Calculated properties

Within r2SCAN, a Fe<sub>In</sub> center in amorphous In<sub>2</sub>O<sub>3</sub> (site average, Fermi energy at the valence-band edge, relative to body-centred cubic iron and tetragonal indium) (remark: the same calculation in HSE06 failed its lab check; a learned potential made the glass) is found to have a defect formation energy (q = +1) of -0.08 eV and a defect formation energy (q = 0) of 0.68 eV.

Within HSE06, a H<sub>i</sub> center in amorphous InGaZnO<sub>4</sub> (mean across sites, Fermi energy at the valence band edge, with molecular H<sub>2</sub> as the reference state) (remark: this method failed its lab check; a learned potential made the glass) is found to have a defect formation energy (q = +1) of -3.11 eV and a defect formation energy (q = -1) of 3.90 eV.

A H<sub>N</sub> center in amorphous SiN<sub>1.333</sub> (site-averaged, electron reservoir at the VBM and atomic reservoirs of H<sub>2</sub> and N<sub>2</sub> molecules) was studied in HSE06 (remark: this method failed its lab check in oxides; a learned potential made the glass; a lower structure may be missing; the carrier often lies away from the defect), where its defect formation energy (q = -1) equals 6.69 eV.

Within r2SCAN, a Eu<sub>Hf</sub> center in amorphous HfO<sub>2</sub> (mean over sites, Fermi level at the valence band's top, against distorted bcc Eu and hcp Hf) (remark: the same calculation in HSE06 failed its lab check; a learned potential made the glass) is found to have a defect formation energy (q = 0) of 4.36 eV, a defect formation energy (q = -1) of 4.70 eV and a defect formation energy (q = -2) of 7.82 eV.